Simulation summary

r2SCAN predicts that a Zn(i) center in orthorhombic Rh1 Si1 (Pnma) (remark: not checked against measurements) has a solution energy (against bulk Zn) of 2.47 eV.
rev-vdW-DF2 predicts that the band of the Hf-O stretch of O bonded to Hf and Mo (mixed with the antisymmetric Hf-O stretch of OH bonded to two Hf; one mode per cell) at the reacting site after the step O-H* + MoO2Cl2 → O-MoO2Cl* + HCl on hydroxylated monoclinic HfO2(001) (bridging OH density 7.6 nm⁻²) (supercell cross-section 1.1 nm²) (remark: such values missed their lab check in r2SCAN+rVV10; the product may have lower forms; less sure, as it couples to atoms that were held) has a harmonic wavenumber of 406 cm-1.
BEEF-vdW on rev-vdW-DF2 geometries gives an ordered monolayer of the alcohol C4H10O (R-OH → RO* + ½ H2, R = butyl) on bare Au(111) substrate (surface density 4.58 molecules per nm², 1 in each cell) (remark: not checked against measurements; without the herringbone reconstruction) a reaction energy per molecule (from the uncoated surface and the gas, negative if favourable) of 0.88 eV and a work function of the uncoated surface of 5.34 eV.
PBE0-D3(BJ)//ωB97X-D3(BJ) gives the gas-phase insertion InF3 + GeH2 → In(GeH2F)F2 a reaction enthalpy at 298 K of -253.9 kJ/mol.
r2SCAN predicts that a Ga atom (bonded to 4 O; 2.84 Å from the defect) at interstitial H (charge -1; as H on metal; nearest metals Ga at 1.6 Å, Ga at 1.8 Å, Ga at 2.8 Å, In at 3.0 Å and Ga at 3.2 Å) in amorphous mixed oxide of indium, gallium and zinc in the atomic proportions 1:2:1 (remark: such values missed their lab check; a learned potential made the glass; usually not the lowest form at this charge) has a quadrupole coupling C_Q of ⁷¹Ga of -17.8 MHz and a field-gradient asymmetry η of 0.69.
harmonic transition-state theory on r2SCAN+rVV10//rev-vdW-DF2 gives the reaction IrCp(CO)2* → Ir(CO)2* + (Cp)* on Ir(211) precovered with 1.6 (Cp) per nm² (1.82 nm² cell) (remark: the same calculation in rev-vdW-DF2 missed its lab check on clean surfaces' barriers; no saddle, and the path may rise further; may be too fast, as any rise to the separated fragments isn't counted) a log10 of the forward rate constant in s⁻¹ (200 °C) of 11.6, a log10 of the forward rate constant in s⁻¹ (300 °C) of 11.9, a log10 of the forward rate constant in s⁻¹ (400 °C) of 12.0 and a log10 of the reaction probability per collision from the gas (300 °C, if the layer doesn't block it) of 0.0.
TASK on r2SCAN+rVV10 geometries predicts that a shorted capacitor of polar (Pca21) Hf0.5Zr0.5O2 (001) between Ti-ended TiN(111) electrodes (8 cation planes thick, ordered alloy, rock-salt TiN strained to fit the film, abrupt single-domain model, polarization counted from cubic fluorite, with 1/2 O added for each outermost cation at its top interface, at the bottom electrode) (remark: the same calculation in r2SCAN+rVV10 missed its lab check; electrons in the film probably pin an interface's barrier; includes any change in the interface's bonding) has a change in the electron barrier on polarization switching (pointing away from the electrode minus toward it) of 0.59 eV.
LAK on r2SCAN geometries gives an O atom (bonded to 3 In at 2.13 to 2.15 Å) in amorphous In-Zn oxide (In:Zn = 5:1) (defect-free, quenched sample 7) (remark: such values missed their lab check; a learned potential made the glass; the sign means little, as η is near 1) a quadrupole coupling C_Q of ¹⁷O of 2.52 MHz.
r2SCAN predicts that a Ga vacancy near the interface of SiO2 on the polar faces of Al0.25Ga0.75N (0.8 Å into the Al0.25Ga0.75N from interface 1, the metal face, (0001), of Al0.25Ga0.75N against SiO2, at a site bonded to 3 N + 1 O) (remark: one site in one model; the defect moves or rebonds away from this site; includes a wider rearrangement of the stack; not converged with the cell's size; the same calculation in HSE06 missed its lab check) has an effective correlation energy U (charge +2) of 0.34 eV.
rev-vdW-DF2 gives the band of the antisymmetric C-H stretch of CH3 bonded to N (the highest in wavenumber of 3 such; one mode per cell) at the reacting site after the step Hf(NMe2)4 → Hf(NMe2)3* + NMe2* on clean AlN(10-10) (supercell cross-section 0.9 nm²) (remark: not checked against measurements; the product may have lower forms) an infrared intensity (per cell, field normal to the surface) of 0.0 km/mol.
binary-encounter-Bethe (BEB) theory on G0W0 levels//ωB97X-D3(BJ) gives gaseous SnClI3 (name: chlorotriiodotin) (remark: not checked against measurements) a total electron-impact ionization cross section at 12 eV of 1.92 Å², a total electron-impact ionization cross section at 15 eV of 6.36 Å², a total electron-impact ionization cross section at 20 eV of 12.4 Å², a total electron-impact ionization cross section at 30 eV of 19.4 Å², a total electron-impact ionization cross section at 50 eV of 23.1 Å² and a total electron-impact ionization cross section at 70 eV of 22.8 Å².
DD-PBE0 on HSE06 geometries gives P on C's site next to interstitial O in 4H-SiC (P63mc) (4H polytype, charge 0, spin 1/2, on the quasi-cubic site of C, about C1 symmetry, nucleus: C with 4 Si at 1.84 to 1.89 Å, 1.87 Å from the atom with the most spin) (remark: this charge is never the stable one; probably depends on the cell's size; sensitive to the k-mesh; rough, as it's sensitive to the k-mesh) an isotropic ¹³C hyperfine coupling a of 53.7 MHz and an axial ¹³C hyperfine coupling b (A∥ = a + 2b) of 0.72 MHz.